Computed values

HSE run on near-interfacial C atom occupying one Si site in a stack of SiO₂ on the polar planes of 4H-SiC, 0.8 Å into the 4H-SiC from interface 1, the Si face, (0001), of 4H-SiC against SiO2, at a site bonded to 3 C + 1 O (remark: one site in one model; a metastable level; not converged with the cell's size; this method missed its lab check; includes rebonding) finished: Franck–Condon level for -1 → -2 above the valence band top of 4H-SiC = 3.49 eV, E_rel (q: -1 → -2, after the vertical transition) = 0.52 eV, Franck–Condon level for -2 → -1 above the valence band top of 4H-SiC = 2.19 eV, E_rel (q: -2 → -1, after the vertical transition) = 0.78 eV, ΔQ (-1/-2) = 1.3 amu^½ Å